Calculated properties

C8H16BrCoN4O5 (space group No. 11) / r²SCAN+rVV10 / electric field gradient (EFG) V_zz at cobalt nuclei 8.71 ×10²¹ V/m² / η of the EFG at Co 0.46 / magnitude of the Co quadrupole coupling constant 88.5 MHz / highest-frequency Co NQR line 18.6 MHz / electric field gradient (EFG) V_zz at bromine nuclei 46.1 ×10²¹ V/m² / η of the EFG at Br 0.00
Rb3Na2NpF9 (space group P-3m1) / r²SCAN+U / nearest-neighbour Np–F distance 2.17 angstrom / nearest-neighbour Na–F distance 2.20 angstrom / nearest-neighbour Rb–F distance 2.70 angstrom
RuIr3Si2 (space group No. 26), Mössbauer signal from 99Ru nuclei / r2SCAN / chemical isomer shift of Ru relative to ruthenium metal -0.48 mm/s / Mössbauer quadrupole coupling of ruthenium 0.19 mm/s / electric field gradient (EFG) V_zz at ruthenium nuclei 2.45 ×10²¹ V/m² / η of the EFG at Ru 0.62
CsICl2 (space group No. 166) / r²SCAN+rVV10 / bulk-to-shear modulus ratio 1.82 / longitudinal wave velocity 2.61 km s⁻¹ / transverse speed of sound 1.47 km s⁻¹ / mean sound speed 1.64 km s⁻¹ / Debye temp. 150 K / theoretical minimum κ_L 0.29 W/m-K
Ca2Pd3AuSb4 (space group P-4m2) / r2SCAN / density of states at the Fermi energy 0.32 per eV per atom
B (space group No. 58) / r2SCAN / E_f 0.03 eV atom⁻¹ [lab value: B (amorphous): formation enthalpy 0.9 kcal/mol (298 K, relative to crystalline beta boron)]
ZnMn4Se8 (space group No. 216) / r²SCAN + spin-orbit coupling / orbital magnetic moment of manganese with spins along the a axis 0.020 μ_B
AmO2F2 (space group No. 166) / r²SCAN+rVV10 / E_f -2.75 eV atom⁻¹
YZrFe4 (space group No. 216) / r2SCAN / average Y Bader charge 1.43 e / average Zr Bader charge 1.21 e / average Fe Bader charge -0.66 e
Sc10Sn3Sb3 (space group No. 189), Mössbauer signal from 119Sn nuclei / r2SCAN / isomer shift at Sn nuclei (CaSnO3 or SnO2 standard) 1.78 mm/s / tin quadrupole splitting Δ -0.94 mm/s / electric field gradient (EFG) V_zz at tin nuclei 11.1 ×10²¹ V/m² / η of the EFG at Sn 0.31
Cs3Ca2I2Br5 (space group No. 139) / r²SCAN+rVV10 shifted to the HSE06 gap / real part of the refractive index at 589 nm with the electric field perpendicular to c 1.79 / refractive index n_c at 589 nm 1.80
Ca2Ag3 (space group No. 166) / r2SCAN / real part of the dielectric function at 633 nm -13 / imaginary part of the relative permittivity at 633 nm 8.8
YbIr2 (space group No. 227) / r2SCAN / B_0 205 GPa
BaMg4Zn9 (space group I4/mcm) / r2SCAN / average volume per atom 18.3 Å^3/atom
HfTi2C3 (space group Immm) / r2SCAN / B_0 252 GPa
Sc3AgC (space group No. 140) / r2SCAN / net spin moment 0.06 μ_B/atom
WRh2Ir (space group No. 40) / r2SCAN / nearest-neighbour W–Rh distance 2.68 angstrom / nearest-neighbour Rh–Ir distance 2.69 angstrom
BaNd2PtO5 (space group No. 127) / r2SCAN (remark: 4f levels left out) / first-order pressure coefficient of the electronic gap 7.2 meV/GPa / calculated ∂E_g/∂(ln V) -0.98 eV / calculated derivative of the smallest direct gap with respect to ln V -1.64 eV / inverse volume compressibility 136 GPa
BaRh2In2 (space group No. 129) / r2SCAN / C11 118 GPa / C12 50.2 GPa / C13 69.8 GPa / C33 111 GPa / C44 15.8 GPa / C66 23.2 GPa
Rb2CoF6 (space group No. 225) / r²SCAN+U / number of 4p electrons per rubidium atom in filled states 6.0 / occupied Rb 4p band center relative to the valence band maximum -6.76 eV / number of 3d electrons per cobalt atom in filled states 6.7 / occupied Co 3d band center relative to the valence band maximum -3.26 eV / number of 2p electrons per fluorine atom in filled states 5.6 / occupied F 2p band center relative to the valence band maximum -1.83 eV
1T-TiSeS / HSE06 / calculated E_g^dir 0.68 eV / calculated band gap in the presence of spin-orbit coupling 0.00 eV
Sn3GeO5 (space group No. 4) / r²SCAN shifted to the HSE06 gap / n_b(589 nm) 2.46 / principal index of refraction at λ = 589 nm with vibration direction 7° from c 2.49 / principal refractive index at 589 nm (axis close to the bc-plane normal) 2.53
Rh2IrGe4 (space group C2/m) / r2SCAN / absorption cross section per particle volume (C_abs/V) for a small sphere immersed in water, 400 to 700 nm 12 μm²/μm³ / absorption cross section per particle volume (C_abs/V) for a small sphere immersed in water, 700 to 1350 nm 5.0 μm²/μm³
LaB2O4Cl (space group No. 2) / r2SCAN / effective electron mass at 3° to the c direction 36 mₑ